Computed values

r2SCAN predicts that the (01-18) face of CaSi(BO3)2 (space group R-3) has a surface energy σ of 0.9 J/m^2.
r2SCAN+rVV10 predicts that the (10-10) face of Zr2CSe MAX phase (space group P63/mmc) has a surface energy σ of 1.9 J/m^2.